{"formula": "Cl-covered Si(001)-2×1", "case": "reaction P(SiH3)3(g) + Cl* → P(SiH3)2* + SiH3Cl(g) (exchange with a surface group; the two bonds swap partners) at a surface Ge atom next to Si, surface cell area 2.36 nm²", "xc": "transition-state theory on rev-vdW-DF2//r2SCAN+rVV10", "remark": "not checked against measurements", "log k (base 10, s⁻¹) referenced to the adsorbed state, T = 800 °C": 5.0}
{"formula": "bare Si(001)-(2×1) surface, biaxial strain +1.5%", "case": "reaction Si2H6(g) → SiH3* + SiH3* (dissociative adsorption; the two halves go to the two atoms of one dimer) at whichever two nearby dimer atoms give the lowest path (bare Si and bare Si), surface cell area 2.44 nm²", "xc": "transition-state theory on HSE06-D3(BJ)//r2SCAN+rVV10", "remark": "r2SCAN+rVV10 missed its lab check on barriers; a lower path may exist", "log k (base 10, s⁻¹) referenced to the adsorbed state, T = 800 °C": 9.7, "log k (base 10, s⁻¹) referenced to the adsorbed state, T = 1000 °C": 10.2}
{"formula": "a-SiO2 with 4.1 OH/nm²", "case": "etch step (*O)3Si(OH) + HF(g) + HF(g) → (*O)3SiF + HF(g) + H2O(g) (HF replacing OH, with a second HF as the proton's relay), 1.45 nm² cell, Si site starting with 1.60, 1.63, 1.64 and 1.64 Å bonds to O", "xc": "transition-state theory on r2SCAN+rVV10", "remark": "this method missed its lab check on barriers; one patch of a glass that a learned potential made; one site of one small amorphous model; the products lie above the transition state; the surface is metastable, as it has a lower form", "common logarithm of the elementary-step rate constant in s⁻¹ at 25 °C, referenced to the adsorbed state": 1.1, "common logarithm of the elementary-step rate constant in s⁻¹ at 250 °C, referenced to the adsorbed state": 5.3, "common logarithm of the elementary-step rate constant in s⁻¹ at 600 °C, referenced to the adsorbed state": 7.6}